First-principles data

formula & symmetry & system & functional & remark & mean electron effective mass [m_e] & measured \\
\hline
SnGe2SiO8 & Imm2 & - & vdW-DF-C09 & - & 0.25 & - \\
zinc-blende GaP & F-43m & - & LAK & - & 0.32 & electron mass 0.25 m_e (n-type, cyclotron mass, B along [100], pulsed-field cyclotron resonance) \\
GeWO$_5$ & I4mm, no. 107 & - & LDA & - & 1.05 & - \\
GaAlAsBi & I212121 & - & r2SCAN & doubtful: the gap is so narrow that the bands may be inverted & 0.02 & - \\
HgMg$_4$S$_5$ & R3m, no. 160 & - & PBEsol & - & 0.21 & - \\
CuInC2O6 & R-3 & - & PBEsol & doubtful: the gap is so narrow that the bands may be inverted & 0.73 & - \\
GeSi$_2$N$_4$ & Pm, no. 6 & (001)-plane biaxial strain: +2% & GFN1-xTB (tight binding) & - & 0.85 & - \\
Lu$_3$GaO$_6$ & R3, no. 146 & using the In$_3$GaO$_6$ cell parameters & r2SCAN & - & 0.39 & - \\